First-principles data

At the r2SCAN-D4//ωB97X-D3(BJ) level, gaseous SiH2(SMe2) (name: (dimethyl sulfide)dihydridosilicon) (remark: not checked against measurements) shows a first vertical ionization energy of 7.43 eV, an IE_ad of 6.80 eV, an adiabatic electron affinity (optimised anion fragmented but still loosely held together) of 0.32 eV and an anion VDE (anion is a weakly bound complex of fragments) of 1.67 eV.

At the PBEsol on r2SCAN geometries level, the recoil ejection of GeH2 from the surface of Si0.5Ge0.5(100)-(2×1), with one H on each dimer atom, then modified (added HF: 2.4 per nm²) (kick along the outward normal to the group GeH2 as a whole, which has 1 Ge-Si and 1 Ge-Ge bonds to the surface and whose Ge lies 2.98 Å below the highest atom, 1.22 nm² cell at 0 K) (remark: not checked against measurements) shows a rigid separation energy of neutral GeH2 from the surface (no atoms relaxed) of 4.40 eV.

According to HSE, an As_2O≡Ga• centre near the interface of Al2O3 on cation-terminated In0.5Ga0.5As(001) (0.5 Å into the In0.5Ga0.5As from interface 2, the lower cation-terminated (001) face of In0.5Ga0.5As against Al2O3, total charge 0, reaction: among the atoms of Ga• + HF, a step that breaks In-As, In-F, Al-O and O-H and forms Ga-F, In-H and Al-F) (remark: one path at one site in one model; not checked against measurements) has a reaction energy for infinitely separated reactants and products of 0.57 eV.

According to optB88-vdW//rev-vdW-DF2, the reaction Ta(CH3)* + H* → Ta* + CH4* on Al-terminated Al3Ta(110) (remark: the same calculation in rev-vdW-DF2 missed its lab check; the saddle is only one stage's, and another may be higher; a lower minimum lies just before the saddle; DFT didn't follow the whole path) has a ΔE‡ from the separately adsorbed reactants of 0.55 eV.

At the PBE0-D3(BJ) on r2SCAN+rVV10 geometries level, the reaction B-O + H2O → B-OH + H-O of one molecule with one B-O bond in Si30B8O72 glass (a borosilicate with cation ratio B:Si = 4:15) (minimum from a search over such bonds) (remark: the same calculation in r2SCAN+rVV10 missed its lab check on reaction energies; the glass is a bond-switching model) shows a ΔEr with respect to the isolated gas molecule and the empty glass host (exothermic if < 0) of -0.81 eV.

At the HSE level, wurtzite Al0.75Sc0.25N in which Be replaces 6.25% of the cations and 2.08% of the N sites are left vacant for charge compensation (zero pressure, one Al33Sc12Be3N47 SQS, single-domain state) (remark: not checked against measurements) shows an elastic tensor component C11 of 298 GPa, an elastic tensor component C12 of 129 GPa, an elastic tensor component C13 of 120 GPa, an elastic tensor component C33 of 241 GPa and an elastic tensor component C44 of 96 GPa.

According to PBEsol (partly with r2SCAN force constants) + T-matrix and Boltzmann transport, H_i in rutile SnO2 (defects of charge +1 at 1×10²⁰ cm⁻³, no scattering by free electrons or holes, mean over crystal directions) (remark: the same calculation in r2SCAN missed its lab check on dopants that give free carriers; the defect's scattering is probably a little low) has a lattice thermal conductivity κL at 200 K of 52.9 W m-1 K-1, a lattice thermal conductivity κL at 400 K of 24.6 W m-1 K-1 and a lattice thermal conductivity κL at 600 K of 15.9 W m-1 K-1.

At the transition-state theory on r2SCAN+rVV10 level, the reaction [C3H7O]* + Ru(EtCp)2 → EtCp* + [C3H7O]Ru(EtCp) (Ru(EtCp)2 = bis(ethylcyclopentadienyl)ruthenium) at a full inhibitor layer of isopropanol (bound by iPrOH → C3H7O* + ½ H2; 3.8 per nm²) on Ru(0001) (clean surface) (at a gas pressure of 10 Pa, in a 1.57 nm² simulation cell) (remark: not checked against measurements; from a constrained structure, not a true saddle; the products lie above the transition state; the separated products may be too high; the top may be a constrained point on the way into the layer; with estimated vibrations) shows a log10 of the site-normalised net rate (s⁻¹) at 150 °C, parallel reactions not considered of -18.6, a log10 of the site-normalised net rate (s⁻¹) at 250 °C, parallel reactions not considered of -14.4 and a log10 of the site-normalised net rate (s⁻¹) at 350 °C, parallel reactions not considered of -11.9.

At the r2SCAN+rVV10 on rev-vdW-DF2 geometries level, an ordered monolayer of the phosphonic acid C11H25O3P (R-PO(OH)2 → RPO3H* + H*, R = undecyl, H* on a surface anion) on adsorbate-free Cu2O(111) (coverage 3.23 molecules nm⁻², 1 per surface cell) (remark: this kind of calculation missed its lab check; such changes were mostly too negative; a non-stoichiometric surface may be more stable; includes a rearrangement of the surface) shows a change in work function after coating, taken as the vacuum-level step with band bending neglected of -0.85 eV.

According to r2SCAN + SOC + Boltzmann transport with a constant mean free path, Nb3Be2 (space group P4/mbm) (after r2SCAN structural relaxation) (remark: the same calculation in r2SCAN missed its lab check) has an apparent charge-carrier density from the modulus of the mean Hall constant at 295 K of 2.84 ×10²² cm⁻³ and a carrier Hall mobility normalised to a mean free path of 1 nm at 295 K of 2.32 cm²/Vs.

According to optB88-vdW//r2SCAN+rVV10, the reaction C5H13O2Si* + H* → C3H8 + C2H6O2Si* at a full inhibitor layer of trimethoxy(propyl)silane (bound by Si(nPr)(OMe)3 + H* → SiC5H13O2* + CH4O; 2.8 per nm²) on amorphous SiO2 with 4.1 OH per nm² (1.45 nm² cell) (remark: r2SCAN+rVV10 missed its lab check on layers' densities and losses; a higher saddle may lie on the way; one patch of a glass that a learned potential made; the slab has a lower form) has a barrier height of 2.65 eV.

At the r²SCAN level, Li (space group Im-3m) (remark: not checked against measurements) shows a G/A (ballistic) across (001) of 0.775 ×10¹⁵ S/m², a G/A (ballistic) across (110) of 0.769 ×10¹⁵ S/m², a G/A (ballistic) across (111) of 0.793 ×10¹⁵ S/m² and an average Sharvin conductance per unit area over all plane orientations of 0.776 ×10¹⁵ S/m².

At the transition-state theory on HSE06-D3(BJ)//r2SCAN+rVV10 level, the reaction O-[C3H9Si]* + MoO2Cl2 → O-MoOCl2(O[C3H9Si])* at a full inhibitor layer of (dimethylamino)trimethylsilane (bound by SiMe3(NMe2) + H* → SiC3H9* + C2H7N; 3.4 per nm²), less one molecule per cell, on amorphous TiO2 with 4.1 OH per nm² (1.46 nm² cell, gas at 10 Pa) (remark: not checked against measurements; one patch of a glass that a learned potential made; with estimated vibrations) shows a log10 of the surface reaction rate constant relative to the adsorbed state, k in s⁻¹, T = 400 °C of 0.3.

According to r2SCAN+rVV10, the reaction O-H* + HfCl4 → O-HfCl3* + HCl (first ligand exchange) on hydroxylated monoclinic ZrO2(001), with 7.5 bridging OH per nm² (1.07 nm² cell) has a new Hf-O bond length in the product of 1.97 Å.

According to r²SCAN, monoclinic (P21/c) HfO2 with Ba on 3.12% of the cation sites and compensating vacancies on 1.56% of the O sites (clamped to the polar phase's (111) plane at -2% biaxial strain, in its own lowest orientation, one quasi-random Hf31BaO63 cell) (remark: not checked against measurements; the monoclinic phase is strongly distorted) has a mean static relative permittivity at constant strain of 23.8, an εzz(0) at fixed strain, z along the film normal, long axis ≈55° and twofold axis ≈55° from z, z within its acute angle of 27.6, a mean optical dielectric constant of 4.53, a lowest principal clamped static permittivity ε^S of 18.0, an intermediate principal low-frequency dielectric constant at constant strain, ionic plus electronic of 24.2 and a largest principal static relative permittivity ε^S of 29.2.

At the HSE level, O vacancy with 2 added H atoms near the amorphous HfO2/amorphous InGaZn4O7 interface (a-InGaZn4O7 side of interface 1, d = 0.6 Å) (remark: one site in one model; a nearby site is lower; a lower state of another sort isn't counted; includes a wider rearrangement of the stack; a lower structure may be missing; the passivant doesn't stay bonded at the defect; not checked against measurements) shows an E_bind(2 H) referenced to free atoms, positive for binding, at EF = EV of a-InGaZn4O7 of 9.57 eV and a total detachment energy of 2 H to free atoms, Fermi level at midgap of amorphous InGaZn4O7 of 7.09 eV.

According to r2SCAN+rVV10//rev-vdW-DF2, the bond-breaking step HCOOH* → HCOO* + H* on chlorine-precovered molybdenum (110), 5.3 Cl nm⁻² (cell cross-section 1.12 nm^2) (remark: the same calculation in rev-vdW-DF2 missed its lab check on clean surfaces' barriers; the layer rearranges into a higher form than its reference, and a lower one may exist; the barrier may be too high, as the path starts above the reactants' lowest state) has a forward activation barrier from the adsorbed reactant of 0.70 eV and a reverse activation barrier from the separately adsorbed products of 2.07 eV.

According to RPBE//rev-vdW-DF2, the reaction Ru(CH3C(CH)C(CH2)CH3)* → Ru* + CH3C(CH)C(CH2)CH3* on Ru/Si-terminated CsCl-type RuSi(110) (remark: a much lower path may exist; an earlier saddle may be higher; only an estimate, as no saddle converged) has a forward activation barrier from the adsorbed reactant of 1.85 eV.

According to RPBE ΔSCF on r2SCAN+rVV10 geometries, a B atom (bonded to 4 H and B) of intact adsorbed B2H6 on bare Pnma-NiSi(010) (shortest cell edge along b) (θ = 0.89 nm⁻²) (remark: not checked against measurements; the thin slab distorts; the surface is metastable, as it has a lower form; at best metastable, as a reacted form is lower; a bond of the surface opens) has a B 1s core-level shift relative to B bonded to 4 H and one B in gas-phase B2H6 after adding the work function of the adsorbate-free surface of -3.17 eV.

At the GGA-PBEsol level, NbPdSi (space group Pnma) (r²SCAN geometry, b < a < c setting) shows a G/A (ballistic) across (111) of 0.390 ×10¹⁵ S/m².

At the PBEsol ΔSCF on r2SCAN+rVV10 geometries level, a Si atom (in Cl3Si; bonded to 3 Cl, and to Si of the surface) of the adsorbed product of the step Si-H* + SiCl4 → Si-SiCl3* + HCl on hydrogen-passivated Si(100)-2×1 surface with a single H on every dimer atom (θ = 0.85 nm⁻²) (remark: not checked against measurements; the product may have lower forms) shows a ΔEB(Si 2p3/2) relative to Si bound to 4 Cl in SiCl4(g) of -3.13 eV.

At the ωB97M-V//ωB97X-D3(BJ) level, e + IrO2Cl → O + IrOCl+ + 2e (dissociative ionization, gas phase) (remark: not checked against measurements; unsure, as CCSD(T) disagrees) shows a thermodynamic threshold energy at 0 K of 14.63 eV.

According to B3LYP-D4/C-PCM with 12 explicit outer waters, [TeCl2(OH)2(H2O)] in water (square pyramidal, singlet) has a d_avg(Te–Cl) of 2.608 Å, an average tellurium–hydroxide bond distance of 1.950 Å, a mean Te–O(water) bond distance of 2.506 Å, a number of hydrogen bonds donated to outer-sphere water molecules of 4 and a hydrogen-bond number NHB (donor: outer waters, acceptor: solute) of 5.

According to rev-vdW-DF2, Sc(C2H4)Cl2 adsorbed on the Al/Sc-terminated Al3Sc(111) surface has a net Bader charge of the adsorbate of -1.19 e, a ΔΦ (after minus before adsorption) at one adsorbate per 1.16 nm² of -0.11 eV and a top harmonic vibrational frequency of the adsorbed species of 2935 cm^-1.